First-principles data

Q: What does PBEsol + non-self-consistent spin-orbit coupling on rescaled r2SCAN geometries give for a freestanding (100) thin film (t = 0.68 nm) of Mo3Al (Pm-3n, #223) (5 atomic planes, Al/Mo termination top and bottom) (remark: functionals differ widely on its moments)?
A: The DOS at EF is 0.751 states/(eV atom).

Task: estimate the PBEsol + Boltzmann transport with a constant relaxation time result for cubic Laves phase YRh2 (r2SCAN-optimized geometry) (remark: the same calculation in r2SCAN missed its lab check on Hall coefficients for a constant mean free path).
Answer: ordinary RH (295 K, B → 0) 1.44 ×10⁻¹⁰ m³/C